Simulation summary

| compound | symmetry | case | method | remark | top zone-centre optical mode [cm^-1] |
|---|---|---|---|---|---|
| trigonal MoSiGe | P3$_{2}$12 | under 6 GPa | r2SCAN meta-GGA | without LO-TO splitting | 371 |
| rhombohedral Sc$_{2}$CS | R3m | ε$_{biax}$ = -1% in the (0001) plane | r2SCAN meta-GGA | without LO-TO splitting | 560 |